With r2SCAN+rVV10, we obtain for P21/c Ca3WO6(001) on Pnnm RuSb2(010), fit 4 a work of separation of 0.644 J m-2, a minimum atom–atom distance between film and substrate of 2.03 Å and an interface dipole potential of -2.76 eV. Calculations on BeO(10−10) (wurtzite structure) with a Nb(110) overlayer with r2SCAN+rVV10 with HSE06 band edges yield an n-type Schottky barrier height of 4.75 eV. Calculations on rock-salt NbN(100)/trirutile MgSb2O6(001), lattice match 2 with r2SCAN+rVV10 yield a minimum atom–atom distance between film and substrate of 1.79 Å and an interface dipole potential of -2.03 eV. Calculations on P63/mmc NiSb(10-10) on Pm-3m LaAlO3(110), fit 2 with r2SCAN+rVV10 with HSE06 band edges (remark: this method failed a lab check: a barrier's change between two metals on one substrate) yield an n-type Schottky barrier height of 1.50 eV and a p-type Schottky barrier height of 3.37 eV.